Simulation summary

Crystal, Case, Method, Remark, ΔE (vs. P63/m phase) [meV atom⁻¹]
cubic silicon nitride, -, DFT (r2SCAN), doubtful: it includes the strain energy of another functional's geometry, 166.8
β-germanium nitride, relaxed from P63, r2SCAN+D3(BJ), doubtful: it includes the strain energy of another functional's geometry, 0.03